Simulation summary

According to HSE06 with spin–orbit coupling, electrons in ZrSnO4 in I-4m2 has a highest power factor over relaxation time (300 K) of 2.9 ×10¹⁰ W/(m K² s), a highest power factor over relaxation time (600 K) of 7.9 ×10¹⁰ W/(m K² s) and a highest power factor over relaxation time (900 K) of 14 ×10¹⁰ W/(m K² s).

At the r²SCAN with spin–orbit coupling level, holes in delafossite CuTaN2 in R-3m (remark: The undoped crystal's own electrons and holes change the coefficient by 10 μV/K or more up to 10¹⁸ per cm³ at 600 K and up to 10¹⁹ at 900 K, and the second set's often at heavier doping and lower temperature too. Those values hang on the gap, and on giving electrons and holes the same relaxation time. r2SCAN usually makes a gap too narrow. HSE06 gives these bands a gap of 1.45 eV) shows a highest power factor over relaxation time (300 K) of 31 ×10¹⁰ W/(m K² s), a highest power factor over relaxation time (600 K) of 73 ×10¹⁰ W/(m K² s) and a highest power factor over relaxation time (900 K) of 100 ×10¹⁰ W/(m K² s).

At the r²SCAN with spin–orbit coupling level, electrons in Ba3Zr2O7 in I4/mmm shows a highest power factor over relaxation time (300 K) of 5.6 ×10¹⁰ W/(m K² s), a highest power factor over relaxation time (600 K) of 16 ×10¹⁰ W/(m K² s) and a highest power factor over relaxation time (900 K) of 34 ×10¹⁰ W/(m K² s).

According to HSE06 with spin–orbit coupling, electron carriers in monoclinic RbCO2N5 in Cc (remark: The electrons are so heavy that they may hop rather than move in bands, which the calculation assumes) has a highest power factor over relaxation time (300 K) of 6.8 ×10¹⁰ W/(m K² s), a highest power factor over relaxation time (600 K) of 6.0 ×10¹⁰ W/(m K² s) and a highest power factor over relaxation time (900 K) of 4.8 ×10¹⁰ W/(m K² s).